DFT results

PET-MAD-S 1.6+D3(BJ) (machine-learned potential) predicts that InGaPAs(11-20) (#156) (d_slab = 4.1 Å) has a surface energy per unit area of 0.58 J/m2. HSE06 hybrid DFT gives a thin film exposing the (001) face of ZrSi2 (thickness: approx. 9 Å) (remark: doubtful: this k-mesh is coarse for a metal) a WF of 4.32 eV.